Cd3MgS4 [P-43m], (001) in-plane biaxial strain of -1.6% by r2SCAN meta-GGA → volume 24.4 Å³/atom